## WVN2 (P3m1, #156), under +5.4% shear between [1-100] and [11-20]
PW91 results
mean density of states in a window of roughly ±0.2 eV centred on EF: 0.826 states/eV per atom
total energy per atom referenced to zero strain: 7.488 meV/atom
tangential stress: 3.712 GPa

## CrTiC2 (R-3m)
DFT-PBE results
remark: doubtful
mean density of states in a window of roughly ±0.2 eV centred on EF: 0.504 states/eV per atom
mean carrier speed at the Fermi energy: 2.764 10⁵ m/s

## RhPtAl2 (P4/mmm, #123), with the lattice vectors of RhNiAl2
DFT-r2SCAN results
mean density of states in a window of roughly ±0.2 eV centred on EF: 0.490 states/eV per atom
mean carrier speed at the Fermi energy: 5.150 10⁵ m/s

## TiPdCo2Si4 (Pm), at 8 GPa
DFT-PBE results
mean density of states in a window of roughly ±0.2 eV centred on EF: 0.553 states/eV per atom

## MoNb2CN2 (P3m1)
r2SCAN+rVV10 results
mean density of states in a window of roughly ±0.2 eV centred on EF: 0.481 states/eV per atom

## TaMoN2 (P4/mmm, #123)
DFT-PBEsol results
mean density of states in a window of roughly ±0.2 eV centred on EF: 0.565 states/eV per atom

## TaMoNbWN4 (Pmm2, #25), under +3% shear between [100] and [010]
DFT-PBEsol results
mean density of states in a window of roughly ±0.2 eV centred on EF: 0.396 states/eV per atom

## Fe3Ni4 (C2/m, #12), (100) in-plane biaxial strain of -3%
WC results
mean density of states in a window of roughly ±0.2 eV centred on EF: 0.947 states/eV per atom
spin polarization near the Fermi level: -65.65 %
largest single-site spin moment (m_max): 2.674 μ_B

## MoN (molybdenum mononitride) (P6_3/mmc, #194), (10-10) in-plane biaxial strain of -0.8%
DFT-r2SCAN results
mean density of states in a window of roughly ±0.2 eV centred on EF: 0.362 states/eV per atom

## CaRuO2Se (P4/mmm, #123), at 15 GPa
DFT-PBEsol results
mean density of states in a window of roughly ±0.2 eV centred on EF: 0.497 states/eV per atom
spin polarization near the Fermi level: 9.46 %

## Ni3Sn2Sb2 (C2/m, #12), +3% [001] uniaxial strain
DFT-r2SCAN results
mean density of states in a window of roughly ±0.2 eV centred on EF: 0.400 states/eV per atom
total energy per atom referenced to zero strain: 5.085 meV/atom
uniaxial stress (tension positive): 2.858 GPa

## calcite-type vanadium(III) borate
DFT (LDA) results
mean density of states in a window of roughly ±0.2 eV centred on EF: 0.447 states/eV per atom
spin polarization near the Fermi level: 100 %
largest single-site spin moment (m_max): 1.876 μ_B

## La2MoFeSi2 (P-4m2, #115)
DFT-PBEsol results
mean density of states in a window of roughly ±0.2 eV centred on EF: 1.180 states/eV per atom
spin polarization near the Fermi level: -23.19 %
largest single-site spin moment (m_max): 2.081 μ_B

## AgCuPdAl (F-43m, #216)
DFT-PBEsol results
mean density of states in a window of roughly ±0.2 eV centred on EF: 0.323 states/eV per atom
mean carrier speed at the Fermi energy: 10.80 10⁵ m/s

## MgSi2 (R-3m, #166), +0.8% [0001] uniaxial strain
DFT-r2SCAN results
mean density of states in a window of roughly ±0.2 eV centred on EF: 0.241 states/eV per atom
mean carrier speed at the Fermi energy: 7.774 10⁵ m/s

## W3Ag (P2/m, #10)
DFT-PBE results
mean density of states in a window of roughly ±0.2 eV centred on EF: 0.652 states/eV per atom
Hill shear modulus: 72.15 GPa
E_VRH: 196.3 GPa
Voigt-Reuss-Hill Poisson ratio ν_VRH: 0.360
polycrystalline longitudinal elastic wave velocity vl: 4.458 km s⁻¹
aggregate shear-wave velocity VS: 2.082 km s⁻¹